Compound  Space group  System  Functional  Remark  Result
Zr$_{2}$N$_{2}$Se  P6$_{3}$/mmc  under an applied pressure of 12 GPa  GGA-PBEsol  -  minimum optical phonon frequency ω$_{min}$ at the Γ point (imaginary modes negative) 88.86 1/cm
Cu$_{2}$YLaSi$_{2}$  P$\bar{3}$m1  -  r²SCAN  -  calculated band gap 0.00 eV
CsKRbLaI6  R3  -  GGA-PBEsol  doubtful  hole eff. mass (directional harmonic avg.) 5.066 m_e
Mg$_{4}$SrRb  F$\bar{4}$3m  keeping the BaSrMg$_{4}$ lattice  GGA-PBEsol  -  intraband plasma frequency ω$_{p}$ (isotropic average) 3.868 eV; orientationally averaged ρλ figure of merit 16.66 10⁻¹⁶ Ω m²